Calculated properties

hexagonal HfCd2 in No. 194, (0001) plane strained biaxially by -1%
functional: GGA-PBEsol
V/N: 19.9 Å3/atom

tetragonal BaCdPF in No. 129
functional: HSE06@PBE
theoretical energy band gap: 1.87 eV

orthorhombic AuCuSn2 in No. 44, uniaxial strain ε = -0.5% along [010]
functional: GGA-PBEsol
unit-cell parameter a: 4.279 Å
lattice parameter b: 10.44 Å
lattice constant c: 7.309 Å
density: 10.13 g/cc
⟨dNN⟩: 2.634 Å
d_min(Cu–first shell): 2.458 Å

hexagonal WReSe4 in No. 187
functional: rev-vdW-DF2
V/N: 20.4 Å3/atom

rhombohedral HgRuAs2 in No. 160, lattice parameters set to PbRuAs2 values
functional: r2SCAN+rVV10
theoretical energy band gap: 0.00 eV

rhombohedral ordered AlAs0.5P0.5 in No. 160
functional: GGA-PBE
lowest zone-centre optic mode frequency (negative when imaginary): 90.36 cm-1

orthorhombic strontium hafnate in No. 74, (001) plane strained biaxially by -1.5%
functional: GGA-PBE
V/N: 13.8 Å3/atom

cadmoselite (cadmium selenide), uniaxially strained by +3% along [0001], zero transverse strain
functional: GGA-PBEsol
strain energy per atom: 6.049 meV/atom
uniaxial stress (tension positive): 2.437 GPa